DFT results

A surface Ru atom (bonded to 6 Al and 4 Ru, and to Mo of the adsorbate; 0.2 Å below the adsorbate-free surface's top heavy atom) beside reacted MoF6 (split into F5Mo (on Al and Ru) and F (on Al and Ru)) on bare RuAl(110) (coverage 1.00 per nm²) was studied in PBEsol ΔSCF on r2SCAN+rVV10 geometries (remark: its lab check passed, but had no case like this; its calibration, in a metal, may not carry over; other products may be lower), where its Ru 3d5/2 binding energy (referenced to the Fermi level, calibrated to one measured line) equals 279.45 eV. Within r2SCAN ΔSCF on r2SCAN+rVV10 geometries, a surface Ru atom (bonded to 9 Ru, and to Si of the adsorbate; level with the adsorbate-free surface's top heavy atom) beside reacted SiMeCl3 (split into CH3Cl2Si (on Ru) and Cl (on Ru)) on bare Ru(0001) surface (surface coverage 0.99 nm⁻²) (remark: its lab check passed, but had no case like this; other products may be lower) is found to have a Ru 3d5/2 binding energy (referenced to the Fermi level, calibrated to one measured line) of 279.58 eV, a Ru 3d5/2 CLS relative to the substrate component of -0.41 eV, an initial-state part of BE(Ru 3d5/2) − BE(substrate Ru 3d5/2) of -0.47 eV and a Ru 3d5/2 final-state shift vs. the substrate line of 0.06 eV.